{"formula": "Cl elimination from Mo((CH₃)₃CN)2Cl₂* to Mo((CH₃)₃CN)2Cl* + Cl* on the Al-covered (14.3 per nm²) (110) face of molybdenum", "case": "1.75 nm² cell", "xc": "RPBE//rev-vdW-DF2", "remark": "the top lies below the separated reactants or products", "transition-state energy relative to the gas-phase reactant [eV]": -0.19}